Simulation summary

monoclinic Ge6SSe3Te2 (Cm, #8) | PBEsol | E_f: -0.19 eV atom⁻¹
Ti3MoSi4 (Pmmm) | PET-MAD-S 1.6 (machine-learned potential) | E_f: -0.41 eV atom⁻¹
FeRhNiAl (Pmmm) | r²SCAN (remark: doubtful: it includes the strain energy of another functional's geometry) | E_f: -0.47 eV atom⁻¹
monoclinic Pd-Ni-Au-Ag compound PdNiAuAg (Cm, #8) | PBE | E_f: 0.06 eV atom⁻¹
monoclinic YAl3N4 (yttrium aluminum nitride) (Cm, #8) | PBEsol | E_f: -1.36 eV atom⁻¹
monoclinic W3MnCo4P4 (tungsten manganese cobalt phosphide) (Pm, #6) | PBEsol | E_f: -0.56 eV atom⁻¹
orthorhombic Sn3Ge3Si4 (Imm2, #44) | PBEsol+SOC | E_f: 0.11 eV atom⁻¹
orthorhombic TiHf2NbS8 (titanium hafnium niobium sulfide) (Cmm2, #35) | r²SCAN | E_f: -1.45 eV atom⁻¹
orthorhombic Ag-Cu-Sn compound Ag2CuSn (Pmm2, #25) | PBE | E_f: 0.04 eV atom⁻¹
tetragonal PbLa2Cu2O6 (lead lanthanum copper oxide) (I4/mmm, #139) | PBE+D3 | E_f: -1.97 eV atom⁻¹
monoclinic MgZn3S4 (magnesium zinc sulfide) (Pm, #6) | PBEsol | E_f: -0.95 eV atom⁻¹
monoclinic BiSbS3 (Cm, #8) | r2SCAN+D3(BJ) (remark: doubtful: it includes the strain energy of another functional's geometry) | E_f: -0.38 eV atom⁻¹
Ni2P (P-62m) | SevenNet-l3i5 (machine-learned potential) | E_f: -0.51 eV atom⁻¹; vs lab value: formation enthalpy = -44 kcal/mol, or -0.636 eV/atom (298 K)
hexagonal FeGe (P6/mmm), spins ferromagnetic | LDA | E_f: -0.15 eV atom⁻¹
monoclinic InGa2AlSb4 (indium gallium aluminum antimonide) (Cm, #8) | PBE | E_f: -0.14 eV atom⁻¹
rutile hafnium oxide (P42/mnm, #136) | r²SCAN (remark: doubtful: it includes the strain energy of another functional's geometry) | E_f: -3.89 eV atom⁻¹; vs lab value: HfO2 (phase not stated): formation enthalpy = -1110 kJ/mol, or -3.85 eV/atom